formula & symmetry & system & method & result \\
\hline
monoclinic NiIr2Se4 & C2/m & -1.6% uniaxial strain along [001] & r2SCAN meta-GGA & D(E) averaged from about 0.2 eV below to about 0.2 eV above EF 0.690 states/eV per atom \\
Mg6MnAs2 & P-62m & +0.75% uniaxial strain along [0001] & TPSS & D(E) averaged from about 0.2 eV below to about 0.2 eV above EF 0.547 states/eV per atom; DOS spin polarization near EF -56.52 %; largest on-site spin moment 3.581 μB \\
orthorhombic HfSc2Pt2Ag3 & Amm2 & - & r2SCAN+SOC & D(E) averaged from about 0.2 eV below to about 0.2 eV above EF 0.540 states/eV per atom \\
rock-salt ZnS & Fm-3m & -2.4% biaxial strain in the (001) plane & DFT-LDA & D(E) averaged from about 0.2 eV below to about 0.2 eV above EF 0.188 states/eV per atom; mean carrier speed at the Fermi energy 4.323 10⁵ m/s; E_strained − E_unstrained 10.96 meV per atom; mean in-plane stress σ∥ (positive = tensile) -5.074 GPa \\
orthorhombic ZrCoNiCu & Pmmm & - & r2SCAN meta-GGA & D(E) averaged from about 0.2 eV below to about 0.2 eV above EF 0.250 states/eV per atom; mean carrier speed at the Fermi energy 2.995 10⁵ m/s; Hill shear modulus 82.17 GPa; Young's modulus (Voigt–Reuss–Hill average) 213.6 GPa; Hill-averaged Poisson ratio 0.299; isotropic aggregate VP 5.757 km s⁻¹ \\
cubic Nb2TaMo & Fm-3m & - & HSE06 hybrid DFT & D(E) averaged from about 0.2 eV below to about 0.2 eV above EF 0.879 states/eV per atom; mean carrier speed at the Fermi energy 7.326 10⁵ m/s \\
tetragonal Ti2Ag3 & P4/nmm & - & SCAN+rVV10 & D(E) averaged from about 0.2 eV below to about 0.2 eV above EF 0.437 states/eV per atom; DOS spin polarization near EF 8.29 %; largest on-site spin moment 0.614 μB \\
MnInF6 & R-3m & - & PBEsol+SOC & D(E) averaged from about 0.2 eV below to about 0.2 eV above EF 0.163 states/eV per atom; largest on-site spin moment 2.499 μB; max. abs. orbital moment on a single atom 0.022 μB \\